Calculated properties

IrSi (iridium monosilicide) (space group Pnma, No. 62), Cd_Ir, chemical-potential range limited by precipitation of the pure elements or by vacancies forming spontaneously, without other compounds as competing phases; optB86b-vdW on r2SCAN geometries (remark: not checked against measurements); Cd impurity formation energy in the Ir-rich limit, referenced to bulk Cd: 1.62 eV; Cd impurity formation energy in the Si-rich limit, referenced to bulk Cd: 0.32 eV
Co_i in amorphous Y2O3, q = +3, EF = Eg/2 above the VBM, average of the lowest-energy sites of all cells; HSE06 on r2SCAN geometries (remark: not checked against measurements; a learned potential made the glass; the glass settled further in some cells); E_sol (ref. free Co atom): -2.41 eV
NbN (niobium nitride) (space group P-6m2, No. 187), C_i, most stable site: C substituting for N with the N atom pushed out, C with 1 N neighbours, N atoms relaxed off their lattice sites, CH4 as C source, H2 released; r2SCAN+rVV10 on rescaled r2SCAN geometries (remark: not checked against measurements); solution energy without ZPE correction: 6.45 eV; solution energy E_sol with r²SCAN ZPE: 5.93 eV
Ni3Si (space group Pm-3m), Sn on Si's site; PBEsol on r2SCAN geometries (remark: not checked against measurements); solution energy of Sn relative to bulk Sn and bulk Si: 1.70 eV
Ni2Al3 (space group P-3m1), K on Ni's site, rich limits set by the pure elements or spontaneous vacancies, ignoring other compounds; PBEsol on r2SCAN geometries (remark: not checked against measurements); K impurity formation energy in the Ni-rich limit, referenced to bulk K: 6.41 eV; K impurity formation energy in the Al-rich limit, referenced to bulk K: 4.85 eV
Li_i in amorphous Ta40W35Si25, initial guess: largest voids, structure relaxed, mean across sites; r2SCAN (remark: not checked against measurements; a learned potential made the glass; the glass settled further at some sites); E_sol vs. bulk Li: 0.86 eV
MoSi2 (molybdenum disilicide) (space group I4/mmm, No. 139), Nb_Mo, chemical-potential range limited by precipitation of the pure elements or by vacancies forming spontaneously, without other compounds as competing phases; optB86b-vdW on r2SCAN geometries (remark: not checked against measurements; may not be converged with the cell's size); Nb impurity formation energy in the Mo-rich limit, referenced to bulk Nb: 0.10 eV; Nb impurity formation energy in the Si-rich limit, referenced to bulk Nb: -1.28 eV
an extra Sn atom in amorphous LaAlO3, charge +4, Fermi level at mid-gap, mean over cells' lowest sites; HSE06 on r2SCAN geometries (remark: not checked against measurements; a learned potential made the glass); E_sol (ref. free Sn atom): -1.81 eV
NiSi (nickel monosilicide) (space group Pnma, No. 62), Cr_Ni, chemical-potential range limited by precipitation of the pure elements or by vacancies forming spontaneously, without other compounds as competing phases; r2SCAN (remark: not checked against measurements); Cr impurity formation energy in the Ni-rich limit, referenced to bulk Cr: 1.31 eV; Cr impurity formation energy in the Si-rich limit, referenced to bulk Cr: 0.36 eV
Sn_i in amorphous HfO2, q = +4, EF = Eg/2 above the VBM, average of the lowest-energy sites of all cells; HSE06 on r2SCAN geometries (remark: not checked against measurements; a learned potential made the glass); E_sol (ref. free Sn atom): -1.56 eV
extra Ge atom in porous organosilicate glass (SiCOH) with two methyl groups to three Si, for q = 0, averaged over cells with only the lowest-energy site of each counted; r2SCAN (remark: not checked against measurements; the glass is a bond-switching model); E_sol vs. bulk Ge: 1.78 eV; E_sol (ref. free Ge atom): -2.10 eV
Pt (space group Fm-3m), interstitial S, most stable site, S taken from H2S with release of H2; RPBE on rescaled r2SCAN geometries (remark: not checked against measurements; run without spin, though r2SCAN would give the crystal moments; the small cell strains the interstitial, raising its energy); solution energy without ZPE correction: 2.73 eV; solution energy E_sol with r²SCAN ZPE: 2.68 eV
Pt_i in amorphous Al2O3, q = +4, EF = Eg/2 above the VBM, average of the lowest-energy sites of all cells; PBEsol on r2SCAN geometries (remark: not checked against measurements; a learned potential made the glass; charge or spin leaves the guest in some cells; an electronic state is unsure; this method may prefer other sites); E_sol vs. bulk Pt: 8.55 eV; E_sol (ref. free Pt atom): 2.13 eV
Ti5Si3 (space group P63/mcm), Cr on Ti's site, the lowest of the inequivalent sites; PBEsol on r2SCAN geometries (remark: not checked against measurements); solution energy of Cr relative to bulk Cr and bulk Ti: 0.44 eV
titanium aluminum nitride (TiAlN2) (space group I4_1/amd, No. 141), Br_i, ground-state site, Br source gas: Br2; PBEsol on rescaled r2SCAN geometries (remark: not checked against measurements; the small cell strains the interstitial, raising its energy); solution energy without ZPE correction: 9.33 eV; solution energy E_sol with r²SCAN ZPE: 9.36 eV
added Ca atom in a-Si:H (H content 10 at.%), for q = 0, averaged over cells with only the lowest-energy site of each counted; HSE06 on r2SCAN geometries (remark: not checked against measurements; a learned potential made the glass; the glass settled further in some cells); E_sol (ref. free Ca atom): -3.22 eV